Computed values

At the r2SCAN meta-GGA level, GaSc2N3 (Amm2, orthorhombic) shows an atomic volume of 12.7 Å^3/atom.
According to DFT (PBEsol), La2O3 (Pnma) has a harmonic average of the effective mass of holes over crystal directions of 2.470 m_0.
At the HSEsol level, ZrSn2S4Se2 (C2/m, monoclinic) shows a calculated bandgap energy of 1.07 eV.
At the PET-OMat-S (machine-learned potential) level, Ti2Nb2CoAl7 (Imm2) shows an atomic volume of 15.5 Å^3/atom.
At the PBEsol+SOC level, MnFe2PdNi2 (P4mm, tetragonal) shows a net magnetization of 1.82 μB per atom.
At the BEEF-vdW level, La3CeCu2O8 (Amm2, orthorhombic) (under 2 GPa) shows an atomic volume of 14.2 Å^3/atom.
According to r2SCAN meta-GGA, Nb4W2Ta3 (P-3m1, trigonal) has an atomic volume of 17.4 Å^3/atom.
According to DFT (PBEsol), Li2AgAsSeS3 (Cm, monoclinic) (+1.2% isotropic strain within the (100) plane) has a ΔE vs. the undeformed cell of 1.128 meV per atom and an average in-plane normal stress (+ tensile, − compressive) of 0.786 GPa.
At the rev-vdW-DF2 level, AlGa5N5As (P-6m2, hexagonal) shows a 589 nm reflectivity of 31.86 %, a real part of the complex refractive index at 589 nm of 3.522, an extinction coefficient κ (λ = 589 nm) of 0.479, a real part of the complex refractive index at 193 nm of 1.651 and an extinction coefficient κ (λ = 193 nm) of 2.258.
According to HSE06 hybrid DFT, L12 TiPd3 (Pm-3m, cubic) (-2.4% isotropic strain within the (111) plane) has a calculated bandgap energy of 0.00 eV.
According to bond-order (force field), zinc-blende cadmium selenide (+2.4% isotropic strain within the (110) plane) has a ΔE vs. the undeformed cell of 8.597 meV per atom and an average in-plane normal stress (+ tensile, − compressive) of 2.065 GPa.
At the HSE06+BSE level, CIN (R3m) (at 1 GPa) shows an EB of the lowest-lying direct exciton of 1.642 eV, an E_opt (first bright exciton) of 4.071 eV and a refractive index at 589 nm including excitonic effects of 2.065.